DFT results

| Crystal | Space group | Method | Result |
|---|---|---|---|
| F<sub>6</sub>NpRb<sub>3</sub> | P2<sub>1</sub>/c | r2SCAN | energy separation to the next valence band of the same spin 0.00 eV |
| Bi<sub>2</sub>K<sub>2</sub>Se<sub>6</sub>Sn | P-31m | r2SCAN+rVV10 | energy above the ground-state hull 37 meV per atom; E<sub>coh</sub> per atom 3.18 eV per atom; density 5.34 g/cm³; SOC-corrected formation energy -0.704 eV per atom |
| FeMg<sub>4</sub>O<sub>5</sub> | P-1 | r2SCAN+U | second-order elastic constant C<sub>11</sub> 339 GPa; second-order elastic constant C<sub>12</sub> 73.3 GPa; second-order elastic constant C<sub>13</sub> 93.2 GPa; second-order elastic constant C<sub>22</sub> 349 GPa; second-order elastic constant C<sub>23</sub> 91.9 GPa; second-order elastic constant C<sub>33</sub> 312 GPa |
| MgZn6Ga | Pmm2 | r2SCAN | mean Mg Bader volume 6.6 Å³; mean Zn Bader volume 17.1 Å³; mean Ga Bader volume 19.1 Å³ |
| Mg<sub>8</sub>PdZn<sub>3</sub> | P2 | r2SCAN | formation energy per atom -0.21 eV per atom |
| Mg2Ir3Ga2 | R-3m | r2SCAN | iridium 5d occupation number per atom 8.3; occupied Ir 5d band center relative to the Fermi level -2.41 eV; gallium 4s occupation number per atom 1.2; occupied Ga 4s band center relative to the Fermi level -7.08 eV; gallium 4p occupation number per atom 2.4; occupied Ga 4p band center relative to the Fermi level -3.72 eV |
| F<sub>6</sub>Pd<sub>2</sub>Sr | C2/m | r2SCAN+rVV10 | b-axis hole effective mass 3.6 m_0; hole eff. mass (c direction) 10 m_0 |
| KTiCl4 | #15 | HSE06 | max. abs. magnetic moment per Ti atom (within atomic spheres) 0.81 μ_B |
| Ag2AuSiSe4 | I-42m | r2SCAN+rVV10 | worst-axis resistivity scaling figure of merit ρ<sub>0</sub> × λ 43.2 ×10⁻¹⁶ Ω m² |
| C12H10CuN4O4 | P21/c | HSE06 | theoretical electronic band gap 3.51 eV |
| MnNi6Ir | P4/mmm | r2SCAN | CIELAB lightness L* 84; a* (CIELAB colour) 1; b* coordinate in CIELAB colour space 1; CIELAB chroma 1 |
| Ga<sub>6</sub>Pt<sub>4</sub>Y | P-6m2 | r2SCAN | shear modulus 35.9 GPa; E-modulus 99.7 GPa; Poisson ratio (ν) 0.39; density 11.5 g/cm³; bulk modulus 147 GPa; A<sub>U</sub> 0.47 |
| RbCdGeP2 | P-1 | r2SCAN with spin–orbit coupling | r2SCAN gap with SOC 1.31 eV |
| blödite-type Na<sub>2</sub>Zn(SO<sub>4</sub>)<sub>2</sub>·4H<sub>2</sub>O | - | r2SCAN | K/μ 1.80; v<sub>l</sub> 5.18 km/s; shear wave velocity 2.93 km/s; average speed of sound 3.26 km/s; θ<sub>Debye</sub> 453 K; κ<sub>min</sub> 1.3 W/m·K |
| InPt<sub>2</sub>Pu<sub>2</sub> | P4/mbm | r2SCAN | abs(m<sub>spin</sub>) on Pu (SOC) 4.51 μ_B |
| thortveitite-type Cr<sub>2</sub>O<sub>7</sub>P<sub>2</sub> | - | r2SCAN+U shifted to the HSE06 gap | refractive index at 589 nm for light polarized at 30° to a 1.68; refractive index n for 589 nm light polarised at 48° to the c axis 1.71; refractive index along the b axis at 589 nm 1.73 |